Calculated properties

4-atom Cu nanocluster on ML h-BN, lowest form found, unreacted with the surface by rev-vdW-DF2 (remark: the same calculation in r2SCAN+rVV10 missed its lab check) -> E_b/n relative to isolated adatoms (positive = attractive) 1.43 eV, binding energy of one atom to the rest of the adsorbed cluster, relative to an isolated adatom (positive if bound) 2.19 eV, excess energy per atom relative to the bulk metal 1.81 eV, energy released per atom on forming the adsorbed cluster from free gas-phase atoms (positive if exothermic) 1.79 eV, reaction energy for dissociation into adsorbed fragments of 2 and 2 atoms 1.10 eV
4-atom Ir cluster on the bare α-MoO3(010) surface, lowest form found, unreacted with the surface by r2SCAN+rVV10 (remark: this method missed its lab check; rests on an intact structure that is metastable against reacting with the surface) -> E_b/n relative to isolated adatoms (positive = attractive) 0.49 eV, binding energy of one atom to the rest of the adsorbed cluster, relative to an isolated adatom (positive if bound) 0.70 eV, excess energy per atom relative to the bulk metal 2.79 eV, energy released per atom on forming the adsorbed cluster from free gas-phase atoms (positive if exothermic) 4.79 eV, reaction energy for dissociation into adsorbed fragments of 2 and 2 atoms 0.74 eV
Rh6 adsorbed on single-layer 1T-PtSe2, lowest form found, unreacted with the surface by HSE06+D3(BJ)//r2SCAN+rVV10 (remark: the same calculation in r2SCAN+rVV10 missed its lab check; rests on an intact structure that is metastable against reacting with the surface) -> E_b/n relative to isolated adatoms (positive = attractive) 0.74 eV, energy released per atom on forming the adsorbed cluster from free gas-phase atoms (positive if exothermic) 3.28 eV, reaction energy for dissociation into adsorbed fragments of 4 and 2 atoms 1.51 eV
Au5/Ti(0001), lowest form found, unreacted with the surface by r2SCAN+rVV10 (remark: this method missed its lab check; the slab's magnetism may be an artefact) -> E_b/n relative to isolated adatoms (positive = attractive) 0.12 eV, binding energy of one atom to the rest of the adsorbed cluster, relative to an isolated adatom (positive if bound) 0.16 eV, excess energy per atom relative to the bulk metal -0.73 eV, energy released per atom on forming the adsorbed cluster from free gas-phase atoms (positive if exothermic) 4.55 eV, reaction energy for dissociation into adsorbed fragments of 3 and 2 atoms 0.20 eV